Simulation summary

When the third transition state in the aqueous cleavage of the Ga-P bond of Ga(OH)2(H2O)-PH2 (a cluster model of GaP) by H3PO4 (4 further explicit waters, etchant at 1 mol/L, a path on which the metal first binds the new group; at this point: Ga-P breaks) is calculated with ωB97M-V/SMD//B3LYP-D4, the Wiberg index of the scissile Ga–P bond to the leaving group is 0.23, the IAO net charge q(Ga) of the central atom is 1.30 e and the IAO charge on the leaving P is 0.13 e.
We ran ωB97M-V/SMD//B3LYP-D4 on transition state 2 for aqueous-phase rupture of the Ga–P bond by H₂O in a Ga(OH)2(H2O)-PH2 cluster representing GaP (1 further explicit water, in pure water, hydrolysis; at this point: Ga-P breaks) and found that its Wiberg index of the scissile Ga–P bond to the leaving group is 0.17, its IAO net charge q(Ga) of the central atom is 1.32 e and its IAO charge on the leaving P is 0.10 e.